Simulation summary

Formula; Case; Method; Remark; Computed majority-spin in-gap impurity band centroid above the valence band edge [eV]; Computed energy of the in-gap impurity band bottom in the majority-spin channel with respect to the valence band edge [eV]; Computed top of the spin-up (majority) in-gap impurity band, referenced to the valence band top [eV]; Filling fraction of the dopant-induced majority-spin band in the gap [%]; Weight of the majority-spin in-gap impurity states on the B site [%]; Percentage of the dopant-induced majority-spin band in the gap residing on the atoms next to boron [%]
4H-SiC (space group P6₃mc) in which B replaces 2.78% of the C atoms (1.3×10²¹ cm⁻³); periodic array of neutral dopants, site beside 4 Si (quasi-cubic), at the undoped r2SCAN lattice, site symmetry 3m, no spin-orbit coupling; LAK on r²SCAN geometries; "not checked against measurements; another form is close in energy, and other methods may prefer it; its carriers are neither clearly free nor bound; the valence band edge is ill-defined"; 0.06; -0.29; 0.29; 84; 17; 16